Calculated properties

PBE gives the (100) surface of CuSeS (Pca21) (9.0 Å film) a WF of 5.12 eV. r2SCAN+D3(BJ) gives an As-for-Se substitution in β-indium(II) selenide (site fraction 1/16) a cell parameter a of 4.050 Å, a unit-cell parameter c of 16.66 Å, an average distance from the impurity site to the 3 nearest atoms of 2.582 Å and a ΔV_atom/V_atom of -0.352 %.